With HSE06, we obtain for Ba2CuO2At (space group Pmmn, orthorhombic) a calculated minimum direct energy gap of 3.43 eV.
Calculations on Cs2CaF4 (space group I4/mmm, tetragonal) with HSE06 yield a calculated minimum direct energy gap of 8.35 eV.
Calculations on Li2BaSrSb2 (space group Pmn21, orthorhombic) with HSE06 yield a calculated minimum direct energy gap of 1.11 eV.
Calculations on Pb3LaO4I (space group Cmcm, orthorhombic) with HSE06+D3 yield a calculated minimum direct energy gap of 3.52 eV, a D_calc of 8.49 g/cm3 and an energy relative to the most stable decomposition products of 32 meV/atom.
Calculations on KTlF4 (space group P4/mmm, tetragonal) with HSE06 yield a calculated minimum direct energy gap of 4.09 eV.
With r2SCAN, we obtain for ZrCoBi (space group F-43m, cubic) a calculated minimum direct energy gap of 1.88 eV.
With HSE06, we obtain for lanarkite-type Pb2O(SeO4) a calculated minimum direct energy gap of 3.99 eV.
Calculations on SrLaH5 (space group Cc) with r2SCAN yield a calculated minimum direct energy gap of 1.62 eV.
With HSE06, we obtain for Rb2NaNO4 (space group P21/m, monoclinic) a calculated minimum direct energy gap of 5.82 eV.
With HSE06, we obtain for PrCd3P3 (space group P63/mmc, hexagonal) (remark: 4f levels left out) a calculated minimum direct energy gap of 1.45 eV.
Calculations on Lu2MgTe4 (space group Fd-3m, cubic) with HSE06 yield a calculated minimum direct energy gap of 1.36 eV.
Calculations on triclinic Mg2B2O5 with r2SCAN yield a calculated minimum direct energy gap of 6.14 eV.
Calculations on CuInSiTe4 (space group I-4, tetragonal) with HSE06 yield a calculated minimum direct energy gap of 1.90 eV.
Measurements on SrS (Fm-3m) find a smallest direct gap of 4.83 eV (NaCl type, single crystal, 2 K, direct gap at X point) and a band gap of 4.1 eV (298 K). Calculations on rock-salt SrS (space group Fm-3m, cubic) with HSE06 yield a calculated minimum direct energy gap of 3.99 eV and a bandgap calculated with spin–orbit coupling (SOC) of 3.43 eV.
Calculations on CsCu2AuS2 (space group C2/m, monoclinic) with HSE06 yield a calculated minimum direct energy gap of 2.86 eV.
With HSE06, we obtain for TiSnO4 (space group Cmmm) a calculated minimum direct energy gap of 3.43 eV.
Calculations on WS2Cl2 (space group C2/m, monoclinic) with HSE06 yield a calculated minimum direct energy gap of 1.90 eV.
With r2SCAN+rVV10, we obtain for BaNH (space group Ibam, orthorhombic) a calculated minimum direct energy gap of 1.51 eV.
With HSE06, we obtain for matlockite-type SrBrF (space group P4/nmm) a calculated minimum direct energy gap of 6.42 eV.
With HSE06+D3, we obtain for W2Se2IBr (space group P-4m2) a calculated minimum direct energy gap of 1.86 eV, a D_calc of 9.31 g/cm3 and an energy relative to the most stable decomposition products of 52 meV/atom.
With r2SCAN, we obtain for Sr4CdRe2O12 (space group P-1, triclinic) a calculated minimum direct energy gap of 2.59 eV.
Calculations on Hf2N2ICl (space group Pmmn, orthorhombic) with r2SCAN+D4 yield a calculated minimum direct energy gap of 2.13 eV.
Calculations on Tl2CdO2Cl4 (space group Cm, monoclinic) with HSE06 yield a calculated minimum direct energy gap of 2.05 eV.
With r2SCAN, we obtain for Li2TeO4 (space group C2/c, monoclinic) a calculated minimum direct energy gap of 3.26 eV.